With r²SCAN+SOC, we obtain for Al₂Sc₂InYN₆ (Cm) a volume of 11.1 Å³ per atom. Calculations on Ge₅C (P6̄m2) (cell parameters taken from Si₅C) with r²SCAN+SOC yield a density of states within about 0.4 eV of the Fermi level of 0.134 states/eV per atom.